r²SCAN predicts that (111) cleavage through a layer of interstitial H in iridium in Fm-3m, #225 (hydrogen sheet concentration 15.63/nm², equivalent to 1 in each primitive planar cell, neutral supercell, split at an interlayer distance of 2.22 Å) has a change in relaxed work of separation per H atom (bulk-to-surface segregation energy, negative if embrittling) of -1.51 eV and a change in relaxed work of separation ΔW<sub>sep</sub>/W<sub>sep</sub>,0 relative to the pure crystal of -74.9 %. r2SCAN on rescaled PBEsol geometries gives (100) cleavage through a layer of interstitial H in iron in Im-3m, #229 (3.22 H atoms/nm² (1 per 4 primitive surface cells), charge-neutral supercell, cleaved between atomic layers 1.39 Å apart) a change in relaxed work of separation per H atom (bulk-to-surface segregation energy, negative if embrittling) of -0.28 eV and a change in relaxed work of separation ΔW<sub>sep</sub>/W<sub>sep</sub>,0 relative to the pure crystal of -2.9 %.